r²SCAN gives Y2Cu7Ga3 (P2/m, monoclinic) an E_f of -0.37 eV per atom.
r²SCAN gives La2Mg3 (P4/mmm, tetragonal) an E_f of -0.09 eV per atom.
r²SCAN predicts that BaRuSn4 (I4/mcm) has an E_f of -0.33 eV per atom.
r²SCAN predicts that Hf4AgIn (Cmmm) has an E_f of -0.14 eV per atom.